crystal; symmetry; theory; auxiliary-field quantum Monte Carlo correction to the cohesive energy [eV atom⁻¹]
Li2O; Pnma; AFQMC on cohesion (against r2SCAN); 0.07
Ca3C3S; Cm; AFQMC on cohesion (against r2SCAN); -0.19
magnesite (MgCO3); R-3c, #167; AFQMC on cohesion (against r2SCAN); -0.07
AlLiO2; P41212, #92; AFQMC on cohesion (against r2SCAN); 0.02
LiRbSe; P4/nmm, #129; AFQMC on cohesion (against r2SCAN+rVV10); -0.02
CuKH2; I-42d, #122; AFQMC on cohesion (against r2SCAN); -0.08
BeLiP; P4/nmm, #129; AFQMC on cohesion (against r2SCAN); -0.01
CuAgS; Cmcm, #63; AFQMC on cohesion (against r2SCAN+rVV10); -0.33